Calculated properties

With rVV10, we obtain for C5H8Cl8Ta2O5 (P21/c) (remark: doubtful) a directionally averaged hole effective mass (harmonic mean) of 8.590 m_0. Calculations on KMgCuS2 (P2/c) with HLE16 (remark: doubtful) yield a directionally averaged hole effective mass (harmonic mean) of 1.443 m_0. With r²SCAN, we obtain for CuCo4Se8 (F-43m) (biaxial ε∥ = -0.5%, (111) plane) an average volume per atom of 18.5 Å^3/atom. Calculations on CaZrSiGeO7 (P1) (-2.4% biaxial strain in the (001) plane) with HSE06 yield a calculated electronic band gap of 6.52 eV. Calculations on CuAsSe4 (C2/m) (strained +5.4% in shear between [100] and [010]) with HSE06 yield a calculated electronic band gap of 0.00 eV. With r²SCAN, we obtain for Hf2TaPb3O9 (P-3m1) an average volume per atom of 13.8 Å^3/atom. Calculations on Fe3Re5 (Cmmm) with PBEsol yield a polycrystalline shear modulus in the Voigt-Reuss-Hill approximation of 172.4 GPa, a Young's modulus (Voigt–Reuss–Hill average) of 446.2 GPa, a Hill-averaged Poisson ratio of 0.294, a speed of sound (longitudinal, polycrystalline) of 5.781 km/s, a transverse sound velocity vt of the polycrystalline aggregate of 3.123 km/s and a θD^el of 442.5 K. Calculations on InScSi2 (P-3m1) with HSE06 yield a calculated electronic band gap of 0.00 eV.